Computed values

[SevenNet-l3i5 (machine-learned potential)] Mg3BeCd2Se6 in P1: VRH shear modulus G = 16.87 GPa, Young's modulus E in the Hill approximation = 45.26 GPa, ω_max(Γ) of the simulation cell = 441.2 cm^-1, formation energy referenced to the Cc phases of Be2CdSe3 and Mg2CdSe3 = 9.307 meV atom⁻¹, Poisson's ratio νH in the Hill approximation = 0.341, polycrystalline longitudinal sound velocity = 4.105 km/s
[HSE] monoclinic Ba2CaAg2S4 in C2/m, neutral Ca-site vacancy (VCa), calculated in a cell of 36 atoms: theoretical width of the largest electronic gap close to EF = 2.485 eV, theoretical E_gap (HOMO-LUMO) = 0.000 eV
[HSE] CdZn2Se2Te in P3m1: theoretical Eg (direct) = 1.448 eV, harmonic mean of the directional hole effective masses = 0.271 mₑ
[MACE-MPA-0 (machine-learned potential)] Ti3Co2Ni2Zn in Cm: formation energy referenced to the R-3m phases of Ti3Co4Zn and Ti3Ni4Zn = 1.389 meV atom⁻¹
[N12] triclinic LaY2PS2 in P1: theoretical bandgap energy = 0.00 eV
[GGA-PBEsol] germanium ditelluride (GeTe2), slab cut parallel to the (001) plane, ~12 Å thick, outermost Te replaced by S: ⟨dNN⟩ = 2.476 Å, thickness excluding van der Waals radii = 9.095 Å, separation between a replacement atom and the closest atom in the rest of the thin film = 2.257 Å
[HSE] tetragonal LaMo2Si2C in P4/mmm, N replacing C (NC), 25% N doping: average DOS within approximately ±0.4 eV of the Fermi level = 0.346 states/eV per atom
[GGA-PBEsol] Y4IrSi7 in Cmcm, far pair (remark: doubtful: the cell, or its vacuum, may be too small for this result): energy of the pair relative to the two isolated defects = 0.818 eV
[OFR2] trigonal Hf6PdAs2 in P31m, neutral As-site vacancy (VAs), calculated in a cell of 27 atoms: average DOS within approximately ±0.4 eV of the Fermi level = 0.778 states/eV per atom
[GGA-PBEsol] VFe4Ga3 in I4/mmm, neutral Ga vacancy (site 2 of 2), 32-atom cell: average DOS within approximately ±0.4 eV of the Fermi level = 0.874 states/eV per atom, spin polarization P close to the Fermi level = -34.11 %, net spin magnetization integrated over the cell = 8.537 Bohr magnetons, highest spin moment of any atom = 1.604 Bohr magnetons
[SevenNet-l3i5 (machine-learned potential)] Sc3InC in R-3m, B substituting for C, 1 in 7: energy of substitution = 1.41 eV
[MACE-MPA-0 (machine-learned potential)] monoclinic Cs2PbZn2S4 in C2/m: ΔHf = -0.89 eV per atom
[HSE] orthorhombic In2GaAl2As5 (010) surface in Imm2, t_film = 4.1 Å: conduction band minimum below the vacuum level = 3.52 eV
[HSE] rhombohedral Pt3Te2 (10-10) surface in R32, t_film = 7.8 Å: theoretical bandgap energy = 0.00 eV
[HSE] trigonal Zr2N in P-3m1: average DOS within approximately ±0.2 eV of the Fermi level = 0.685 states/eV per atom, ⟨vF⟩ = 3.342 10⁵ m/s
[PET-OMat-S (machine-learned potential)] monoclinic SrRhBi in P21/m: ΔHf = -0.47 eV per atom
[vdW-DF3-opt2] rhombohedral Ba2SrAg in R3m: average DOS within approximately ±0.2 eV of the Fermi level = 1.249 states/eV per atom, ⟨vF⟩ = 2.183 10⁵ m/s
[r²SCAN] orthorhombic Ru2Co3 in Immm: volume = 12.2 Å^3/atom
[GGA-PBEsol] orthorhombic CdZnS2 (100) surface in Pmn21, t_film = 3.9 Å: γ_surf = 0.35 J/m2
[GGA-PBEsol] tetragonal Y5SbBi4 (110) surface in I4/m, t_film = 13.9 Å: work function = 4.04 eV
[GGA-PBEsol] ScTiPd3Au4 in Cm: average DOS within approximately ±0.4 eV of the Fermi level = 0.494 states/eV per atom, formation energy referenced to the C2/m phases of Sc2Pd3Au4 and Ti2Pd3Au4 = 1.971 meV atom⁻¹
[GGA-PBEsol] orthorhombic SrCa3Rh2Ag2N2 in Fmmm: theoretical bandgap energy = 0.00 eV
[EV93] cubic LaFeF6 (001) surface in Fm-3m, t_film = 8.5 Å: highest spin moment of any atom = 4.183 Bohr magnetons
[SCAN] Pt6TeSe5 in R32 (remark: doubtful: it includes the strain energy of another functional's geometry): formation energy referenced to the P63/mmc phases of PtTe and PtSe = -8.140 meV atom⁻¹
[HSE] Zn5SSe2Te2 in Cm: ΔHf = -0.76 eV per atom
[rSCAN] tetragonal Ba4Mg4PbGe3 in I4mm: average DOS within approximately ±0.4 eV of the Fermi level = 0.133 states/eV per atom
[LDA] hexagonal W2Ru3Ir3 in P-6m2, neutral Ir-site vacancy (VIr), 24-atom host supercell, chemical potentials taken from the elemental phases (remark: doubtful: it includes the strain energy of another functional's geometry): formation enthalpy = 4.05 eV
[HSE] ZrSe3 in P21/m: theoretical width of the largest electronic gap close to EF = 1.018 eV, theoretical E_gap (HOMO-LUMO) = 1.018 eV; vs observed: optical gap 1.25 eV (ZrSe3 type)
[r²SCAN] monoclinic NiAgZn4 (100) surface in C2/m, t_film = 17.2 Å (remark: doubtful): average DOS within approximately ±0.2 eV of the Fermi level = 0.297 states/eV per atom
[AM05] tetragonal La2Rh4Ga3Al in P-4m2, neutral Rh-site vacancy (VRh) (site 3 of 3), calculated in a cell of 30 atoms: average DOS within approximately ±0.4 eV of the Fermi level = 0.582 states/eV per atom
[PET-OMat-S (machine-learned potential)] monoclinic Mn2TiSe4 in Cm: volume = 20.0 Å^3/atom
[rigid-ion Morse (force field)] orthorhombic Fe2GeO5 in Cmcm: B0 = 203 GPa